Computed values

MVS run on BaO6OsTe (P312), neutral O-site vacancy, 27-atom cell finished: calculated widest gap near the Fermi level = 0.431 eV, calculated gap between filled and empty levels = 0.350 eV
PBEsol run on RhPt2Zn intermetallic (I4/mmm), (100) surface plane, 3.8 Å film finished: work function = 5.3 eV
LDA run on niobium rhodium cobalt antimonide (Nb8RhCo2Sb4) (I-42m) finished: density of states within about 0.4 eV of the Fermi level = 0.805 states/eV per atom
r2SCAN run on Rh2Sn intermetallic (Pnma), (110) surface plane, 10.0 Å film finished: mean distance to the nearest neighbour = 2.633 Å, distance between the film's outermost nuclei = 9.042 Å, shortest distance between two atoms = 2.569 Å
HSE06 run on Sc6Zn5Sn, (010) film, about 7 Å thick ({110} on the underlying cubic axes) finished: work function = 3.9 eV
r2SCAN+D3(BJ)-ATM run on double perovskite Ba2CdO6Re, Lu atom occupying a Ba lattice site, 1 in 8 finished: density of states within about 0.4 eV of the Fermi level = 0.332 states/eV per atom, spin polarisation near the Fermi level = 96.65 %, net spin moment of the cell = 5 μB, largest spin moment on one atom = 0.675 μB
HSE06 run on vanadium boride (VB3) (R-3m) finished: density of states within about 0.2 eV of the Fermi level = 0.108 states/eV per atom
PBEsol run on Cs3Bi2Cl9 (P321), (10-11) surface, 10.8 Å film finished: ionization energy = 6.3 eV